Calculated properties

With DLPNO-CCSD(T)/CBS//B3LYP-D4 plus ωB97M-V/SMD solvation, we obtain for the formation of Ge(OH)3(SiH3) and SiH4 from H2O and Ge(OH)2(SiH3)2 in aqueous solution (1 M in pure H2O, no dissociation, no explicit solvent waters) (remark: checked against only a few measurements) a ΔrG(25 °C) of -37.3 kJ mol⁻¹.
With PBE0-D3(BJ)/SMD//B3LYP-D4, we obtain for the aqueous-phase reaction of H3PO4 with Ge(OH)3(NHGeH3) to form P(O)(OH)2(OGe(OH)3) and GeH3(NH2) (1 M in pure H2O, no dissociation, no explicit solvent waters) (remark: checked against only a few measurements) a ΔrG(25 °C) of -8.1 kJ mol⁻¹.
With DLPNO-CCSD(T)/CBS//B3LYP-D4 plus ωB97M-V/SMD solvation, we obtain for the formation of Si(OH)2(SiH3)2 and SiH4 from H2O and Si(OH)(SiH3)3 in aqueous solution (1 M in pure H2O, no dissociation, no explicit solvent waters) (remark: checked against only a few measurements) a ΔrG(25 °C) of -93.1 kJ mol⁻¹.
With ωB97M-V/SMD//B3LYP-D4, we obtain for the formation of GaBrCl2(H2O) and SbH3 from HBr and GaCl2(SbH2)(H2O) in aqueous solution (1 M in pure H2O, no dissociation, no explicit solvent waters) (remark: checked against only a few measurements) a ΔrG(25 °C) of -54.7 kJ mol⁻¹ and a ΔE_elec of reaction of -52.7 kJ mol⁻¹.
With ωB97M-V/C-PCM//B3LYP-D4, we obtain for the aqueous reaction NH2OH + Si(OH)3(OSiF(OH)2) → SiF(OH)2(ONH2) + Si(OH)4 (undissociated molecules at 1 mol/L in pure water, no explicit solvent) (remark: checked against only a few measurements) a ΔrG(25 °C) of 21.0 kJ mol⁻¹.
With r²SCAN-D4/SMD//B3LYP-D4, we obtain for the aqueous reaction H2O + [SiF3(OB(OH)3)]⁻ → [B(OH)4]⁻ + SiF3(OH) (undissociated molecules at 1 mol/L in pure water, no explicit solvent) (remark: checked against only a few measurements) a ΔrG(25 °C) of 26.8 kJ mol⁻¹.
Calculations on the formation of HCl and Si(OH)(OSiH3)3 from H2O and SiCl(OSiH3)3 in aqueous solution (1 M in pure H2O, no dissociation, no explicit solvent waters) with ωB97M-V/SMD//B3LYP-D4 (remark: checked against only a few measurements) yield a ΔrG(25 °C) of -9.4 kJ mol⁻¹ and a ΔE_elec of reaction of 0.1 kJ mol⁻¹.
Calculations on the aqueous reaction Br2 + GaCl2(SbH2)(H2O) → SbH2Br + GaBrCl2(H2O) (undissociated molecules at 1 mol/L in pure water, no explicit solvent) with DLPNO-CCSD(T)/CBS//B3LYP-D4 plus ωB97M-V/SMD solvation (remark: checked against only a few measurements) yield a ΔrG(25 °C) of -237.8 kJ mol⁻¹.
With ωB97M-V/SMD//B3LYP-D4, we obtain for the formation of H2O and GeF(SiH3)2(OSiH3) from H2O2 and GeF(SiH3)3 in aqueous solution (1 M in pure H2O, no dissociation, no explicit solvent waters) (remark: checked against only a few measurements) a ΔrG(25 °C) of -439.1 kJ mol⁻¹ and a ΔE_elec of reaction of -454.3 kJ mol⁻¹.
With r²SCAN-D4/SMD//B3LYP-D4, we obtain for the formation of Si(OH)4 and HfF4 from HF and Si(OH)3(OHfF3) in aqueous solution (1 M in pure H2O, no dissociation, no explicit solvent waters) (remark: checked against only a few measurements; the continuum hydrates HF too weakly) a ΔrG(25 °C) of -41.2 kJ mol⁻¹.
Calculations on the formation of NH3 and InFCl2(H2O) from HF and InCl2(NH2)(H2O) in aqueous solution (1 M in pure H2O, no dissociation, no explicit solvent waters) with ωB97M-V/SMD//B3LYP-D4 (remark: checked against only a few measurements; the continuum hydrates HF too weakly) yield a ΔrG(25 °C) of 7.2 kJ mol⁻¹ and a ΔE_elec of reaction of 11.0 kJ mol⁻¹.
With DLPNO-CCSD(T)/CBS//B3LYP-D4 plus ωB97M-V/SMD solvation, we obtain for the formation of H2O and Si(SiH3)(OSiH3)3 from H2O2 and Si(SiH3)2(OSiH3)2 in aqueous solution (1 M in pure H2O, no dissociation, no explicit solvent waters) (remark: checked against only a few measurements) a ΔrG(25 °C) of -558.3 kJ mol⁻¹.
Calculations on the aqueous reaction H2SO4 + Si(OH)(OSiH3)3 → H2O + Si(OSiH3)3(OS(O)2(OH)) (undissociated molecules at 1 mol/L in pure water, no explicit solvent) with PBE0-D3(BJ)/SMD//B3LYP-D4 (remark: checked against only a few measurements) yield a ΔrG(25 °C) of 18.7 kJ mol⁻¹.
With DLPNO-CCSD(T)/CBS//B3LYP-D4 plus ωB97M-V/SMD solvation, we obtain for the reaction CH3COOH + Sn(OH)2(CH3)(OSn(OH)2(CH3)) → Sn(OH)2(CH3)(OC(O)(CH3)) + Sn(OH)3(CH3) in aqueous solution (1 M in pure H2O, no dissociation, no explicit solvent waters) (remark: checked against only a few measurements) a ΔrG(25 °C) of -10.4 kJ mol⁻¹.
With r²SCAN-D4/SMD//B3LYP-D4, we obtain for the aqueous reaction HF + [Si(OH)3(OB(OH)3)]⁻ → [B(OH)4]⁻ + SiF(OH)3 (undissociated molecules at 1 mol/L in pure water, no explicit solvent) (remark: ωB97M-V favors borates' fluorination far too much, to judge by measurements; the continuum hydrates HF too weakly; continuum solvation is poor at so high a charge) a ΔrG(25 °C) of -24.3 kJ mol⁻¹.
Calculations on the formation of SiF(OH)(GeH3)2 and GeH4 from SiF(GeH3)3 and H2O in aqueous solution (1 M in pure H2O, no dissociation, no explicit solvent waters) with r²SCAN-D4/SMD//B3LYP-D4 (remark: checked against only a few measurements) yield a ΔrG(25 °C) of -83.8 kJ mol⁻¹.
With DLPNO-CCSD(T)/CBS//B3LYP-D4 plus ωB97M-V/SMD solvation, we obtain for the formation of CH3COOH and Si(OH)3(OAsH2) from CH3C(O)OOH and Si(OH)3(AsH2) in aqueous solution (1 M in pure H2O, no dissociation, no explicit solvent waters) (remark: checked against only a few measurements) a ΔrG(25 °C) of -403.8 kJ mol⁻¹.
Calculations on the formation of HCl and Ge(OH)2(GeH3)(OGeH3) from HOCl and Ge(OH)2(GeH3)2 in aqueous solution (1 M in pure H2O, no dissociation, no explicit solvent waters) with DLPNO-CCSD(T)/CBS//B3LYP-D4 plus ωB97M-V/SMD solvation (remark: checked against only a few measurements) yield a ΔrG(25 °C) of -295.2 kJ mol⁻¹.
With PBE0-D3(BJ)/SMD//B3LYP-D4, we obtain for the reaction H3PO4 + Sn(OH)3(NHSn(OH)3) → Sn(OH)3(OP(O)(OH)2) + Sn(OH)3(NH2) in aqueous solution (1 M in pure H2O, no dissociation, no explicit solvent waters) (remark: checked against only a few measurements) a ΔrG(25 °C) of -23.1 kJ mol⁻¹.
Calculations on the formation of Si(OH)4 and HfF3(OH) from H2O and Si(OH)3(OHfF3) in aqueous solution (1 M in pure H2O, no dissociation, no explicit solvent waters) with DLPNO-CCSD(T)/CBS//B3LYP-D4 plus ωB97M-V/SMD solvation (remark: checked against only a few measurements) yield a ΔrG(25 °C) of 7.8 kJ mol⁻¹.
Calculations on the aqueous reaction HF + Ga(OH)2(NH2)(H2O) → NH3 + GaF(OH)2(H2O) (undissociated molecules at 1 mol/L in pure water, no explicit solvent) with LC-ωPBE-D3(BJ)/SMD//B3LYP-D4 (remark: checked against only a few measurements; the continuum hydrates HF too weakly) yield a ΔrG(25 °C) of 3.2 kJ mol⁻¹.
Calculations on the aqueous reaction H2SO4 + Al(OH)2(NHAl(OH)2(H2O))(H2O) → S(O)2(OH)(OAl(OH)2(H2O)) + Al(OH)2(NH2)(H2O) (1 M in pure H2O, no dissociation, no explicit solvent waters) with ωB97M-V/C-PCM//B3LYP-D4 (remark: checked against only a few measurements) yield a ΔrG(25 °C) of -64.2 kJ mol⁻¹.
With r²SCAN-D4/SMD//B3LYP-D4, we obtain for the formation of CH3COOH and GeHF(SiH3)(OSiH3) from CH3C(O)OOH and GeHF(SiH3)2 in aqueous solution (1 M in pure H2O, no dissociation, no explicit solvent waters) (remark: checked against only a few measurements) a ΔrG(25 °C) of -428.8 kJ mol⁻¹.
Calculations on the formation of SiF2(OH)2 and Si(OH)4 from HF and Si(OH)3(OSiF(OH)2) in an aqueous medium (1 M in pure H2O, no dissociation, no explicit solvent waters) with DLPNO-CCSD(T)/CBS//B3LYP-D4 plus ωB97M-V/SMD solvation (remark: checked against only a few measurements; the continuum hydrates HF too weakly) yield a ΔrG(25 °C) of -26.3 kJ mol⁻¹.